Computed values

According to HSE06 hybrid DFT, the oxygen vacancy complexed with fluorine in the vicinity of the interface of amorphous Al$_{2}$O$_{3}$ with bixbyite-type In$_{2}$O$_{3}$(001) (2.4 Å from interface 1, on the bixbyite In$_{2}$O$_{3}$ side) (remark: one site in one model; shallow levels aren't counted) has a charge state stable throughout the bixbyite In$_{2}$O$_{3}$ bandgap of 1 e.